Simulation summary

AgCuLa(100) slab (C2/m, monoclinic), 8.1 Å film by r2SCAN -> work function Φ 2.59 eV
Zn6S5Te (C2), (100) surface, 11.6 Å film by r2SCAN+D3(BJ)-ATM -> computed energy gap 2.42 eV